Within DFT (PBEsol), a neutral titanium vacancy (site 1 of 2) in zirconium titanium chromium nitride (Zr$_{2}$Ti$_{2}$CrN$_{5}$) (I4mm, No. 107) (50-atom host supercell) (remark: not the ground state) is found to have a D(E) averaged from about 0.4 eV below to about 0.4 eV above E$_{F}$ of 0.357 states/eV per atom, a spin polarization near the Fermi level of 5.92 % and a maximum site-projected spin moment of 2.225 μ_B. Within DFT (PBEsol), a neutral copper antisite on the tin site in Ag$_{2}$CuSn intermetallic (P4/mmm, No. 123) (32-atom host supercell) is found to have a D(E) averaged from about 0.4 eV below to about 0.4 eV above E$_{F}$ of 0.289 states/eV per atom.